First-principles data

2D heterojunction of monolayer ZrS₂ and polar α-In₂Se₃-structured monolayer Ga₂Se₃, cells: 1×1 on 1×1, strained to fit: polar layer, polar-layer dipole: away from ZrS₂, contact side: sixfold (CN = 6); r2SCAN+rVV10 (remark: not checked against measurements); valence band maximum relative to the vacuum above (at 0.24 of the way from Γ to M) -6.177 eV; share of the valence band maximum on layer 1 from the bottom 100 %; share of the valence band maximum on layer 2 from the bottom 0.00 %; conduction band minimum relative to the vacuum above (at M) -5.316 eV; share of the conduction band minimum on layer 1 from the bottom 5 %; share of the conduction band minimum on layer 2 from the bottom 95 %
CH₄* → CH₃* + H* on Rh(211); rev-vdW-DF2 (remark: not checked against measurements); reaction energy (each species adsorbed separately) -0.29 eV
the gas-phase reaction CoCp(cod) → CoCp + cod, cod: 1,5-cyclooctadiene; ωB97M-V//PBE0-D3(BJ) (remark: not checked against measurements; unsure, as CCSD(T) disagrees); bond dissociation enthalpy at 298 K 228.4 kJ/mol; Gibbs energy of reaction at 298 K and 1 bar 167 kJ/mol; Gibbs energy of reaction at 500 K and 1 bar 125 kJ/mol; Gibbs energy of reaction at 700 K and 1 bar 84 kJ/mol
clean (0001) surface of ruthenium, reaction HfCp2Cl2 → Hf(C5H5)2Cl* + Cl* (HfCp2Cl2 = dichlorobis(cyclopentadienyl)hafnium) at a full inhibitor layer of (dimethylamino)trimethylsilane (bound by SiMe3(NMe2) → SiC5H14N* + ½ H2; 1.9 per nm²), slab cell with a surface area of 1.57 nm²; r2SCAN+rVV10 (remark: not checked against measurements; an unconfirmed saddle; the inhibitors move aside, over an unknown barrier); transition-state energy (relative to the separated reactants) 0.03 eV; activation barrier (from the adsorbed state) 0.60 eV; shift of the transition-state energy by the inhibitor (inhibited less uninhibited surface, each at its best site) 2.28 eV
LaScO₃ perovskite, single-domain Pnma film, (001) epitaxy, isotropic in-plane strain 0%, pseudocubic b ≥ a, lattice vectors held fixed, 0 K; r2SCAN+rVV10 with PBEsol's Born charges and ε∞ (remark: not checked against measurements); permittivity between fields of ±1 MV/cm (normal to the film) 29.5; polarization induced by 1 MV/cm (normal to the film) 2.53 μC/cm²; energy density stored at 1 MV/cm (normal to the film) 1.25 J/cm³
Cl atom transfer from adsorbed SiCl₃N(CH₃)₂ to the Si-terminated TaSi₂(10-12) surface, leaving SiCl₂N(CH₃)₂*; harmonic transition-state theory on optB88-vdW//rev-vdW-DF2 (remark: the same calculation in rev-vdW-DF2 missed its lab check on barriers); log10 of the forward rate constant in s⁻¹ (200 °C) 4.3; log10 of the forward rate constant in s⁻¹ (300 °C) 5.6; log10 of the forward rate constant in s⁻¹ (400 °C) 6.5; log10 of the backward rate constant in s⁻¹ (300 °C, per site at unit coverages) -4.3; log10 of the reaction probability per collision from the gas (300 °C) -5.2
OBO* → BO* + O* on Mo(110); rev-vdW-DF2 (remark: this method missed its lab check); activation barrier from the adsorbed reactant 0.56 eV
2H-MoS₂, N replacing S next to Ta replacing Mo, 2H polytype, at the measured lattice, charge 0, Cs symmetry, local vibrational mode: the 3rd highest of 4; r²SCAN; isotope shift of the harmonic wavenumber (¹⁵N in place of ¹⁴N at the defect's N) -16.8 cm-1
first intermediate in the aqueous cleavage of the Si-Si bond of SiH(SiH3)2-SiH3 (a cluster model of silicon) by OH⁻, 3 further explicit waters, etchant at 1 mol/L, associative path; at this point: adduct; B3LYP-D4/C-PCM; Si-Si distance (bond to the leaving group) 2.341 Å; Si-O distance (new bond) 1.844 Å; angle between the new bond and the bond to the leaving group 98 degrees
amorphous SiBCN containing 8 atomic percent hydrogen (modeled as Si₂₈B₂₄N₅₄C₈H₁₀), one NH3 molecule, at one cell's bottleneck, in a ring of 6 Si, 3 B, 2 C and 7 N atoms, centred 1.44 Å from the nearest atom of the undisturbed glass, closest contact N to H 1.99 Å; PBE0-D3(BJ) on r2SCAN+rVV10 geometries (remark: not checked against measurements; the glass is a bond-switching model; for the intact gas, which may also react with the glass; counted from a lower form of the glass); barrier to diffusion (highest point of the easiest path through the glass, relative to the lowest site) 3.09 eV
non-crystalline Ga-Zn oxide of metal composition Ga:Zn = 1:5, O atom (bonded to 4 Zn at 1.84 to 2.08 Å), pristine, quenched model 2; HSE06 on r2SCAN geometries (remark: such values missed their lab check; a learned potential made the glass); quadrupole coupling C_Q of ¹⁷O 1.55 MHz
dissociation of TeOBr⁻ into TeO⁻ and Br in the gas phase; ωB97M-V//ωB97X-D3(BJ) (remark: not checked against measurements; a ground state's spin is unsure); dissociation energy at 0 K 2.51 eV
cubic In₂O₃, P replacing O, defect charge +1, P in a relaxed off-site position, scattering by free carriers excluded, 1e20 defects per cm³; PBEsol (partly with r2SCAN force constants) + T-matrix and Boltzmann transport (remark: the same calculation in r2SCAN missed its lab check on dopants that give free carriers; the defect's scattering is probably a little low); mean phonon-defect scattering rate from the force-constant change alone (0.5 THz) 0.18 ns⁻¹; mean phonon-defect scattering rate from the force-constant change alone (1 THz) 3.3 ns⁻¹; mean phonon-defect scattering rate from the force-constant change alone (1.5 THz) 24 ns⁻¹; mean phonon-defect scattering rate from the force-constant change alone (2 THz) 78 ns⁻¹; mean phonon-defect scattering rate from the force-constant change alone (3 THz) 100 ns⁻¹; mean phonon-defect scattering rate from the force-constant change alone (4 THz) 90 ns⁻¹
TiC in Fm-3m, Au migration by the vacancy mechanism, on C's site, paired with a vacancy of C, rich limits set by the pure elements or spontaneous vacancies, ignoring other compounds; PBEsol on r2SCAN geometries (remark: the same calculation in r2SCAN missed its lab check; diffusion in real samples may be far faster); activation energy of diffusion with equilibrium vacancies (Ti-rich) 2.92 eV; activation energy of diffusion with equilibrium vacancies (C-rich) 3.59 eV
wurtzite-type GaN with strontium substituted on 8.33% and titanium on 8.33% of the cation sites, zero external stress, random alloy modelled by one Ga₄₀Sr₄Ti₄N₄₈ SQS; HSE (remark: this method missed its lab check); computed band gap (counting any defect levels) 2.78 eV
one potassium atom on an unsupported 1T-phase ZrS₂ monolayer with one sulfur vacancy on the upper side, adsorbed from below; r2SCAN+rVV10; Bader charge of K 0.90 e; shortest K-S distance 3.08 Å